First-principles data

Hf(OiPr)4 adsorbed on amorphous SiO2 with 4.1 F per nm² (coverage 0.69 per nm², intact) was studied in r²SCAN+rVV10 (remark: one small patch, and a learned potential made the glass; the surface is metastable, as it has a lower form), where its total Bader charge summed over the adsorbate atoms, net of nuclear charge equals 0.03 e and its vacuum energy level shift on adsorption equals -0.78 eV.
Within rev-vdW-DF2, RhCl(CO)2 adsorbed on Rh(111) precovered with 4.0 NH per nm² (1.01 nm² cell) is found to have a q<sub>Bader</sub>(ads) of -0.67 e, a change in work function due to adsorption of 0.69 eV and a wavenumber of the stiffest harmonic adsorbate mode of 1789 cm^-1.
SiF2 adsorbed on bare Cu(111) (coverage 1.14 per nm², intact) was studied in r²SCAN+rVV10 (remark: a lower site may have been missed), where its total Bader charge summed over the adsorbate atoms, net of nuclear charge equals 0.14 e and its adsorbate-induced work function change equals 0.33 eV.
Within rev-vdW-DF2, SiCl2SiCl3 adsorbed on Si-terminated tetragonal MoSi2(112) precovered with 3.2 CH per nm² (1.24 nm² cell) is found to have a q<sub>Bader</sub>(ads) of -0.35 e, a change in work function due to adsorption of 0.59 eV and a wavenumber of the stiffest harmonic adsorbate mode of 566 cm^-1.
MeSO3H adsorbed on bare TiN(100) (coverage 0.86 per nm², intact) was studied in r²SCAN+rVV10 (remark: at best metastable, as a reacted form is lower in r2SCAN+rVV10), where its total Bader charge summed over the adsorbate atoms, net of nuclear charge equals -0.06 e and its adsorbate-induced work function change equals -0.31 eV.
SiCl2N(C(CH3)(NCH3))(CH3) adsorbed on Ru/Si-terminated CsCl-type RuSi(110) was studied in rev-vdW-DF2, where its q<sub>Bader</sub>(ads) equals -0.29 e, its adsorption-induced work function change at a coverage of one adsorbate per 0.97 nm² equals -1.00 eV and its wavenumber of the stiffest harmonic adsorbate mode equals 3082 cm^-1.
Within rev-vdW-DF2, the CH<sub>2</sub>CH/Ir(111) adsorption system (remark: some starts fell apart, so it may be short-lived) is found to have a q<sub>Bader</sub>(ads) of -0.20 e, an adsorption-induced work function change at a coverage of one adsorbate per 1.03 nm² of -0.40 eV and a wavenumber of the stiffest harmonic adsorbate mode of 2984 cm^-1.
H/rutile-TiO<sub>2</sub>(110) (clean surface) (coverage 0.87 per nm²) was studied in r²SCAN+rVV10 (remark: a self-trapped state could be lower; the gap nearly closes, so it's sensitive to the cell and method), where its total Bader charge summed over the adsorbate atoms, net of nuclear charge equals 0.61 e, its vacuum energy level shift on adsorption equals -0.59 eV and its unsigned net spin moment of the adsorbate by Hirshfeld population analysis equals 0.00 μ_B.
RuO<sub>3</sub>(ads) on Si-precovered Ru(0001) with an Si areal density of 15.7 × 10^14 cm⁻² (1.02 nm² cell) was studied in rev-vdW-DF2 (remark: the surface itself rearranges; an adsorbed state may be short-lived; the layer is metastable), where its q<sub>Bader</sub>(ads) equals -4.46 e, its change in work function due to adsorption equals -0.52 eV and its wavenumber of the stiffest harmonic adsorbate mode equals 589 cm^-1.
ZnMe2 adsorbed on bare NiSi(010), in the setting Pnma, whose b is the shortest axis (coverage 0.89 per nm², intact) was studied in r²SCAN+rVV10 (remark: the thin slab distorts; the surface is metastable, as it has a lower form; at best metastable, as a reacted form is lower in r2SCAN+rVV10), where its total Bader charge summed over the adsorbate atoms, net of nuclear charge equals -0.06 e and its adsorbate-induced work function change equals -0.22 eV.
CN/Mo<sub>3</sub>Si(110) (Si-terminated) was studied in rev-vdW-DF2, where its q<sub>Bader</sub>(ads) equals -1.32 e, its adsorption-induced work function change at a coverage of one adsorbate per 1.35 nm² equals 0.15 eV and its wavenumber of the stiffest harmonic adsorbate mode equals 1426 cm^-1.
Within r²SCAN+rVV10, the B<sub>2</sub>H<sub>6</sub>/Ge(100) adsorption system, bare p(2×2) substrate with buckled dimers (coverage 0.78 per nm², intact) (remark: at best metastable, as a reacted form is lower in r2SCAN+rVV10) is found to have a total Bader charge summed over the adsorbate atoms, net of nuclear charge of 0.00 e and a vacuum energy level shift on adsorption of -0.21 eV.